In(CH3)3 + Si2Cl6 → In(SiCl3)(CH3)2 + SiCl3CH3 silylation transition state in the gas phase, singlet path, step 1 of 2 | ωB97X-D3(BJ) | r(Si–C) for the bond made in the reaction: 2.41 Å | Mayer bond order (MBO) of the Si–C bond created during the reaction: 0.42
prereaction complex for the ligand exchange Ga(C2H5)3(g) + SiCl(CH3)3(g) → Ga(C2H5)2Cl(g) + Si(CH2CH3)(CH3)3(g), singlet | ωB97X-D3(BJ) | r(Si–C) for the bond made in the reaction: 4.03 Å | Mayer bond order (MBO) of the Si–C bond created during the reaction: 0.00
first transition state in the aqueous cleavage of the Si-C bond of Si(OH)F2-CH2SiH3 (a cluster model of SiC or SiCO) by NH2O⁻, 3 further explicit waters, etchant at 1 mol/L, associative path; at this point: 2 Si-O bonds form and H transfer | B3LYP-D4/C-PCM | Si–C_LG distance (LG: leaving group): 1.878 Å | magnitude of the imaginary frequency ν‡: 146 1/cm
transition state of the gas-phase reaction Ru(dmbd)(CO)2 + Si(CH3)(OSiH3)3 → Ru(Si(OSiH3)3)(dmbd)(CH3)(CO)2, singlet path; second reactant: a molecular model of a methyl; surface modeled: a low-k organosilicate; dmbd: 2,3-dimethylbutadiene | ωB97X-D3(BJ) | length of the Si-C bond being cleaved: 1.99 Å | order of the breaking silicon-carbon bond from Mayer analysis: 0.77 | length of the developing ruthenium–silicon bond: 2.58 Å | Mayer bond order (MBO) of the Ru–Si bond being formed: 0.46 | length of the developing ruthenium–carbon bond: 2.40 Å | Mayer bond order (MBO) of the Ru–C bond being formed: 0.37
third transition state in the aqueous cleavage of the Si-C bond of SiF3-C6H5 (a cluster model of a low-k film, as made or after a plasma) by F⁻, 3 further explicit waters, etchant at 1 mol/L, associative path; at this point: Si-C breaks and H transfer | B3LYP-D4/C-PCM | Si–C_LG distance (LG: leaving group): 2.176 Å | magnitude of the imaginary frequency ν‡: 1322 1/cm
intermediate formed en route from Pt(CH3)2(CO)2 and Si2H6 to Pt(SiH3)(CH3)(CO)2 and SiH3CH3 in the gas phase, singlet, whose only reacting bonds are the old Pt-C and the new Pt-Si | ωB97X-D3(BJ) | r(Si–C) for the bond made in the reaction: 2.99 Å | Mayer bond order (MBO) of the Si–C bond created during the reaction: 0.10
the reactant complex of the gas-phase reaction Ru(C2H5)Cp(CO)2 + Si(CH3)(OSiH3)3 → Ru(C2H5)(CH3)(CO)2 + Si(OSiH3)3(cyclo[CHCHCHCHCH]), singlet; second reactant: a molecular model of a methyl; surface modeled: a low-k organosilicate | ωB97X-D3(BJ) | r(Si–C) for the bond made in the reaction: 4.11 Å | Mayer bond order (MBO) of the Si–C bond created during the reaction: 0.00
reactant complex of the gas-phase reaction HfCp2Cl2 + cyclo[OSiH2OSiH2OSiH2] → Hf(OSiH2OSiH2OSiH2(cyclo[CHCHCHCHCH]))CpCl2, singlet; second reactant: a molecular model of a siloxane ring of three Si; surface modeled: silica | ωB97X-D3(BJ) | r(Si–C) for the bond made in the reaction: 3.99 Å | Mayer bond order (MBO) of the Si–C bond created during the reaction: 0.00
reactant complex (RC) of the protolysis SiCl(CH3)2(OH)(g) + H2O(g) → SiCl(CH3)(OH)2(g) + CH4(g), singlet | ωB97X-D3(BJ) | d(Si–C) for the bond broken by the reaction: 1.85 Å | MBO of the Si–C bond that breaks in the reaction: 1.15 | d(H–O) for the bond broken by the reaction: 0.97 Å | MBO of the H–O bond that breaks in the reaction: 0.98 | r(Si–O) for the bond made in the reaction: 3.46 Å | Mayer bond order (MBO) of the Si–O bond created during the reaction: 0.00
transition state for the gas-phase ligand-exchange reaction Rh(CH2CHCH2)(CO)2 + SiCl(CH3)3 → RhCl(CO)2 + Si(CH2CHCH2)(CH3)3, singlet path, step 1 of 2 | ωB97X-D3(BJ) | r(Si–C) for the bond made in the reaction: 3.50 Å | Mayer bond order (MBO) of the Si–C bond created during the reaction: 0.03
reactant complex of the gas-phase ligand exchange Al(CH3)2Cl + Si(CH3)3(N(CH3)2) → Al(N(CH3)2)(CH3)Cl + Si(CH3)4, singlet | ωB97X-D3(BJ) | r(Si–C) for the bond made in the reaction: 4.09 Å | Mayer bond order (MBO) of the Si–C bond created during the reaction: 0.00
second transition state in the aqueous oxidation of the Si-C bond of Si(OH)2F-CH3 (a cluster model of a low-k organosilicate) by peracetic acid, 3 further explicit waters, etchant at 1 mol/L, multistep oxidation; at this point: C-O forms, Si-C breaks and O-O breaks | B3LYP-D4/C-PCM | Si–C_LG distance (LG: leaving group): 2.004 Å | magnitude of the imaginary frequency ν‡: 541 1/cm
intermediate in the aqueous cleavage of the Si-C bond of Si(OH)F2-CH3 (a cluster model of a low-k organosilicate) by H3PO4, 3 further explicit waters, etchant at 1 mol/L, associative path; at this point: adduct | B3LYP-D4/C-PCM | Si–C_LG distance (LG: leaving group): 1.854 Å
Si(CH3)(OH)2-CH3 dissolved in water, before any attack on the bond shown by the dash | B3LYP-D4/C-PCM | Si–C_LG distance (LG: leaving group): 1.857 Å
transition state of the gas-phase reaction Ru(C2H5)Cp(CO)2 + Si(OH)(OSiH3)3 → Ru(C2H5)(OH)(CO)2 + Si(OSiH3)3(cyclo[CHCHCHCHCH]), singlet path, step 2 of 2; second reactant: a molecular model of a lone silanol; surface modeled: silica | ωB97X-D3(BJ) (remark: another of the model's groups binds in the highest saddle, which may lie too low) | r(Si–C) for the bond made in the reaction: 1.88 Å | Mayer bond order (MBO) of the Si–C bond created during the reaction: 1.00